DFT results

Zn3In6P8(101) surface (space group I-4m2, No. 119) | r2SCAN+rVV10 | surface energy per unit area: 0.6 J/m²
Ti3SnO8 (space group Pmma), ion: O, by: vacancy, directions: 1 | a search for hops corrected in HSE06 (with a learned potential, which alone relaxed some or all structures) (remark: here with no correction for the supercell's size) | HSE06 hybrid-functional diffusion barrier of oxygen vacancies along the easiest route: 0.05 eV
BaCa7Ta16O48 (space group Cm, No. 8), spin polarisation off | r2SCANh | theoretical E_g: 3.9 eV
Al8Si (space group I4/mmm) | r2SCAN meta-GGA | mean atomic volume: 16 Å3/atom
Sr3CuAsTe2 (space group P63/mmc), neutral Te vacancy | r2SCAN+rVV10 | change in net magnetic moment per vacancy: 0.00 μ_B
Cs2Hf2O5 (space group C2/m, No. 12) | r2SCAN meta-GGA | formation enthalpy: -3.0 eV per atom
Ba2CdN2 (space group I4/mmm, No. 139) | HSE06 hybrid DFT | theoretical E_g: 1.1 eV
MgZrAl2 (space group P4/mmm, No. 123) | r2SCAN meta-GGA | shear modulus of elasticity: 75 GPa | tensile modulus: 177 GPa
ferric molybdate (Fe2Mo3O12) (space group P-1, No. 2) | r2SCAN+U+rVV10 | mean atomic volume: 15 Å3/atom
HfTi2Ni2 (space group C2/m), (20-3) surface, no spin | r2SCAN meta-GGA | surface energy per unit area: 2.1 J/m²
PdIn (space group C2/m) | r2SCAN meta-GGA | K_0: 118 GPa
B27 titanium monosilicide | r2SCAN meta-GGA | K_0: 155 GPa
CsNb3O6(0001) surface (space group R-3, No. 148) | r2SCAN meta-GGA | ionization potential: 2.0 eV
Sr3Bi2Se6 (space group R-3m, No. 166) | r2SCAN+rVV10 | ρ: 5.84 g/cm^3 | formation energy ΔE_cp relative to the most competing phases: 31 meV atom⁻¹ | cohesive energy E_c: 3.93 eV per atom
V6Ni16Si7B (space group Fm-3m, No. 225), spin polarisation off | r2SCAN meta-GGA | formation enthalpy: -0.5 eV per atom
Ir6ZnAl5(001) surface (space group Immm, No. 71) | r2SCAN meta-GGA | H2O adsorption energy ΔE_ads in the molecular state from r2SCAN: -0.52 eV